DFT results

At the r²SCAN+rVV10 shifted to the HSE06 gap level, Cs2Ce2PaSe6 [C2/m] shows a long-wavelength refractive index of 2.15, an electronic contribution to the dielectric constant of 4.64, a 589 nm refractive index of 2.35, a long-wavelength refractive-index anisotropy of 0.152, an optical birefringence at 589 nm of 0.312 and a direct absorption onset at α = 1 μm⁻¹ of 2.15 eV.
At the r²SCAN+rVV10 shifted to the HSE06 gap level, Rb5GaBr6 [C2/m] shows a long-wavelength refractive index of 1.71, an electronic contribution to the dielectric constant of 2.92, a 589 nm refractive index of 1.75, a long-wavelength refractive-index anisotropy of 0.001, an optical birefringence at 589 nm of 0.002 and an Abbe number V_d of 25.
According to r²SCAN+rVV10 shifted to the HSE06 gap, Zn2TeSe [P-4m2] has a long-wavelength refractive index of 2.62, an electronic contribution to the dielectric constant of 6.85, a 589 nm refractive index of 2.90, a long-wavelength refractive-index anisotropy of 0.009, an optical birefringence at 589 nm of 0.057 and a direct absorption onset at α = 1 μm⁻¹ of 2.06 eV.
According to r²SCAN+rVV10 shifted to the HSE06 gap, WTeSe [P-6m2] has a long-wavelength refractive index of 3.69, an electronic contribution to the dielectric constant of 13.6, a 589 nm refractive index of 4.19, a long-wavelength refractive-index anisotropy of 0.748, an optical birefringence at 589 nm of 0.834 and a direct absorption onset at α = 1 μm⁻¹ of 1.59 eV.
According to r²SCAN+rVV10 shifted to the HSE06 gap, Gd(C2O4)Cl·3H2O [P21/c] has a long-wavelength refractive index of 1.65, an electronic contribution to the dielectric constant of 2.71, a 589 nm refractive index of 1.67, a long-wavelength refractive-index anisotropy of 0.050, an optical birefringence at 589 nm of 0.053 and an Abbe number V_d of 52.
At the r²SCAN+rVV10 shifted to the HSE06 gap level, C16H28N2NiO10S4 [P-1] shows a long-wavelength refractive index of 1.81, an electronic contribution to the dielectric constant of 3.27, a 589 nm refractive index of 1.96, a long-wavelength refractive-index anisotropy of 0.420, an optical birefringence at 589 nm of 0.701 and a direct absorption onset at α = 1 μm⁻¹ of 2.38 eV.
According to r²SCAN+rVV10 shifted to the HSE06 gap, caledonite Pb5Cu2(CO3)(SO4)3(OH)6 has a long-wavelength refractive index of 1.80, an electronic contribution to the dielectric constant of 3.23, a 589 nm refractive index of 1.82, a long-wavelength refractive-index anisotropy of 0.035, an optical birefringence at 589 nm of 0.035 and an Abbe number V_d of 48. When it is measured, the refractive index is 1.866 (caledonite, at 589 nm, single value).
According to r²SCAN+rVV10 shifted to the HSE06 gap, Ba3GaSb3 [Cmce] has a long-wavelength refractive index of 3.23, an electronic contribution to the dielectric constant of 10.4, a 589 nm refractive index of 3.50, a long-wavelength refractive-index anisotropy of 0.167, an optical birefringence at 589 nm of 0.105 and a direct absorption onset at α = 1 μm⁻¹ of 0.98 eV.
According to r²SCAN+rVV10 shifted to the HSE06 gap, Ca2(CN2)I2 [C2/m] has a long-wavelength refractive index of 1.90, an electronic contribution to the dielectric constant of 3.62, a 589 nm refractive index of 1.95, a long-wavelength refractive-index anisotropy of 0.231, an optical birefringence at 589 nm of 0.252 and an Abbe number V_d of 27.
At the r²SCAN shifted to the HSE06 gap level, Cs2AgP2O7 [Cc] shows a long-wavelength refractive index of 1.75, an electronic contribution to the dielectric constant of 3.07, a 589 nm refractive index of 2.31, a long-wavelength refractive-index anisotropy of 0.297, an optical birefringence at 589 nm of 1.254 and a direct absorption onset at α = 1 μm⁻¹ of 2.14 eV.
According to r²SCAN+U shifted to the HSE06 gap, FeAm3O6 [Cmc21] has a long-wavelength refractive index of 2.47, an electronic contribution to the dielectric constant of 6.09, a 589 nm refractive index of 3.01, a long-wavelength refractive-index anisotropy of 0.096, an optical birefringence at 589 nm of 0.203 and a direct absorption onset at α = 1 μm⁻¹ of 2.22 eV.
According to r²SCAN+rVV10 shifted to the HSE06 gap, Cs2NaYbBr6 [Fm-3m] has a long-wavelength refractive index of 1.74, an electronic contribution to the dielectric constant of 3.03, a 589 nm refractive index of 1.82, a direct absorption onset at α = 1 μm⁻¹ of 2.63 eV, a theoretical absorption threshold measured from the band-gap energy of 0.01 eV and a direct absorption onset at α = 10 μm⁻¹ of 2.88 eV.
At the r²SCAN shifted to the HSE06 gap level, Cu2C5NH4SBr [Pc] shows a long-wavelength refractive index of 2.05, an electronic contribution to the dielectric constant of 4.22, a 589 nm refractive index of 2.18, a long-wavelength refractive-index anisotropy of 0.314, an optical birefringence at 589 nm of 0.406 and an Abbe number V_d of 9.3.
According to r²SCAN+rVV10 shifted to the HSE06 gap, NaSr3Sb2H [Immm] has a long-wavelength refractive index of 2.72, an electronic contribution to the dielectric constant of 7.42, a 589 nm refractive index of 3.25, a long-wavelength refractive-index anisotropy of 0.106, an optical birefringence at 589 nm of 0.137 and a direct absorption onset at α = 1 μm⁻¹ of 1.59 eV.
According to r²SCAN+rVV10 shifted to the HSE06 gap, RbAuThS3 [Cmcm] has a long-wavelength refractive index of 2.39, an electronic contribution to the dielectric constant of 5.70, a 589 nm refractive index of 2.53, a long-wavelength refractive-index anisotropy of 0.227, an optical birefringence at 589 nm of 0.272 and an Abbe number V_d of 13.
According to r²SCAN shifted to the HSE06 gap, Sr3Y2O6 [I4/mmm] has a long-wavelength refractive index of 1.86, an electronic contribution to the dielectric constant of 3.46, a 589 nm refractive index of 1.90, a long-wavelength refractive-index anisotropy of 0.055, an optical birefringence at 589 nm of 0.061 and an Abbe number V_d of 36.
According to r²SCAN+rVV10 shifted to the HSE06 gap, Rb2Li2CeSe4 [C2/m] has a long-wavelength refractive index of 2.27, an electronic contribution to the dielectric constant of 5.14, a 589 nm refractive index of 2.62, a long-wavelength refractive-index anisotropy of 0.155, an optical birefringence at 589 nm of 0.394 and a direct absorption onset at α = 1 μm⁻¹ of 2.20 eV.
At the r²SCAN+rVV10 shifted to the HSE06 gap level, C5H6F6O2 [P1] shows a long-wavelength refractive index of 1.47, an electronic contribution to the dielectric constant of 2.17, a 589 nm refractive index of 1.48, a long-wavelength refractive-index anisotropy of 0.038, an optical birefringence at 589 nm of 0.039 and an Abbe number V_d of 99.
At the r²SCAN+rVV10 shifted to the HSE06 gap level, PbS [P63/m] shows a long-wavelength refractive index of 3.12, an electronic contribution to the dielectric constant of 9.72, a 589 nm refractive index of 3.84, a long-wavelength refractive-index anisotropy of 0.223, an optical birefringence at 589 nm of 0.335 and a direct absorption onset at α = 1 μm⁻¹ of 2.28 eV. When PbS (Fm-3m) is measured, the electronic permittivity is 17.2 (298 K). When PbS (rock salt, Fm-3m) is measured, the refractive index is 4.1 (300 K).
At the r²SCAN+U+rVV10 shifted to the HSE06 gap level, NH4CoPO4·H2O [Pnma] shows a long-wavelength refractive index of 1.63, an electronic contribution to the dielectric constant of 2.64, a 589 nm refractive index of 1.64, a long-wavelength refractive-index anisotropy of 0.031, an optical birefringence at 589 nm of 0.032 and an Abbe number V_d of 65.
According to r²SCAN shifted to the HSE06 gap, SnIrTe [P21] has a long-wavelength refractive index of 4.34, an electronic contribution to the dielectric constant of 18.8, a 589 nm refractive index of 4.71, a long-wavelength refractive-index anisotropy of 0.129, an optical birefringence at 589 nm of 0.230 and a direct absorption onset at α = 1 μm⁻¹ of 1.20 eV.
According to r²SCAN+rVV10 shifted to the HSE06 gap, Cs2HfSe3 [Cmcm] has a long-wavelength refractive index of 2.19, an electronic contribution to the dielectric constant of 4.78, a 589 nm refractive index of 2.40, a long-wavelength refractive-index anisotropy of 0.178, an optical birefringence at 589 nm of 0.449 and a direct absorption onset at α = 1 μm⁻¹ of 2.38 eV.
According to r²SCAN+rVV10 shifted to the HSE06 gap, KYHgSe3 [Cmcm] has a long-wavelength refractive index of 2.48, an electronic contribution to the dielectric constant of 6.13, a 589 nm refractive index of 2.72, a long-wavelength refractive-index anisotropy of 0.180, an optical birefringence at 589 nm of 0.235 and a direct absorption onset at α = 1 μm⁻¹ of 2.31 eV.
At the r²SCAN shifted to the HSE06 gap level, LiLaNiSn [F-43m] shows a long-wavelength refractive index of 4.99, an electronic contribution to the dielectric constant of 24.9, a 589 nm refractive index of 3.92, a direct absorption onset at α = 1 μm⁻¹ of 0.98 eV, a theoretical absorption threshold measured from the band-gap energy of 0.43 eV and a direct absorption onset at α = 10 μm⁻¹ of 1.03 eV.